1. CaLaPd4In2 in P-6m2: r²SCAN absorption of a small sphere in water (400 to 700 nm) 28 μm²/μm³, absorption of a small sphere in water (700 to 1350 nm) 5.5 μm²/μm³
2. SrNi$_6$Zn$_6$ in Immm: r²SCAN absorption of a small sphere in water (400 to 700 nm) 19 μm²/μm³, absorption of a small sphere in water (700 to 1350 nm) 4.1 μm²/μm³
3. TaS2 in P63/mmc: r2SCAN+rVV10 absorption of a small sphere in water (400 to 700 nm) 5.2 μm²/μm³, absorption of a small sphere in water (700 to 1350 nm) 2.6 μm²/μm³
4. WRu$_3$ in Imm2: r²SCAN absorption of a small sphere in water (400 to 700 nm) 6.7 μm²/μm³, absorption of a small sphere in water (700 to 1350 nm) 3.0 μm²/μm³